Crystal & Case & Functional & Remark & Post-impact energy of the relaxed slab and all species leaving it, kinetic energy excluded, with respect to the original slab and the isolated projectile [eV] \\
\hline
initially bare Si(100), with buckled dimers (p(2×2)), after adding 13.5 F per nm² & one impact of a neutral 25 eV Kr atom, incident along the normal, aimed at a point 0.1 Å from the highest Si atom, on a line that passes 1.30 Å from F 0.8 Å above the top and 1.50 Å from F 0.6 Å above the top, slab at 0 K & PBEsol on r²SCAN geometries & not checked against measurements; the slab is thin for this impact; one trajectory, not a mean & 3.49 \\
NH₂/NH-bearing β-Si₃N₄(0001) (6.0 and 6.0 per nm² respectively) after 6.0 exchanges per nm² of NH₂ for Cl & one impact of a neutral 50 eV Ar atom, incident along the surface normal, on a trajectory passing 0.08 Å from the H atom 0.7 Å above the top and 0.49 Å from the N atom 0.1 Å below the top, substrate at 0 K & r²SCAN+rVV10 on r²SCAN geometries & not checked against measurements; a longer run might end differently; one trajectory, not a mean & 10.28 \\
amorphous SiO2 with 2.1 OSiMe3 and 2.1 OH per nm² & one impact of a neutral 25 eV Ar atom, incident along the normal, aimed at a point 0.1 Å from the highest Si atom, on a line that passes 1.55 Å from H 1.8 Å above the top and 1.67 Å from H 1.9 Å above the top, slab at 0 K & r²SCAN+rVV10 on r²SCAN geometries & not checked against measurements; a longer run might end differently; one trajectory, not a mean; a learned potential made the glass & 4.03 \\